Calculated properties

4H-SiC (P63mc), Sc on Si's site, on the 2a site with 4 C neighbours at a mean 1.88 Å
functional: r2SCAN
distance from the Sc atom to its nearest neighbour, C (charge 0): 2.10 Å
displacement of the Sc atom from the lattice site (charge 0): 0.14 Å

diamond (C), Sc on a lattice site
functional: HSE06
distance from the Sc atom to its nearest neighbour, C (charge +1): 1.82 Å
displacement of the Sc atom from the lattice site (charge +1): 0.47 Å
distance from the Sc atom to its nearest neighbour, C (charge 0): 1.84 Å
displacement of the Sc atom from the lattice site (charge 0): 0.40 Å
distance from the Sc atom to its nearest neighbour, C (charge -1): 1.86 Å
displacement of the Sc atom from the lattice site (charge -1): 0.10 Å